Calculated properties

Ca-Tl compound CaTl$_{3}$ in Pm$\bar{3}$m, no. 221 | GGA-PBEsol | ω$_{ln}$: 6.2 meV | London penetration depth λ$_{L}$ in the clean limit: 35 nm | ξ$_{clean}$: 439 nm | relative width of the superconducting gap distribution on the Fermi surface: 15 % | product λ⟨ω²⟩ of EPC constant and mean square phonon frequency: 46 meV²
barium zirconium sulfide (Ba$_{2}$ZrS$_{4}$) in I4/mmm, no. 139 | r²SCAN+rVV10 | min. optical phonon freq.: 58 cm⁻¹ | highest Γ-point phonon frequency including LO–TO splitting: 439 cm⁻¹
Mg3Ir2H5 in Cm | anisotropic Eliashberg theory in PBEsol | T$_{c}$ (aniso. Eliashberg): 0.2 K
BaPtP in P213 | r²SCAN | formation energy from the elements: -1.26 eV atom⁻¹